Simulation summary

Compound & Symmetry & System & Functional & Remark & Smallest-magnitude ¹¹B A-tensor principal component [MHz] & Intermediate-magnitude principal value of the ¹¹B hyperfine tensor [MHz] & Largest-magnitude principal value of the ¹¹B hyperfine tensor [MHz] & Core spin-polarisation contribution to the ¹¹B Fermi contact term [MHz] \\
\hline
h-BN & P63/mmc & C on N's site next to a vacancy of B, at the measured lattice, charge -1, spin 1/2, about C1 symmetry, nucleus: B with 3 N at 1.46 to 1.59 Å, 3.06 Å from the atom with the most spin & DFT-HSE06 & a lower, rearranged state exists; in a test radical the isotropic part was over 25% off the all-electron value & 0.16 & -1.51 & -3.24 & -1.37 \\
α-quartz SiO$_{2}$ & - & B–Li complex (B$_\text{Si}$–Li$_\text{i}$), charge +1, spin 1/2, about C1 symmetry, nucleus: B with 3 O at 1.35 to 1.41 Å, part of the defect, 2.49 Å from the atom with the most spin & DFT-HSE06 & in a test radical the isotropic part was over 25% off the all-electron value & -1.44 & -1.72 & 2.15 & 0.11 \\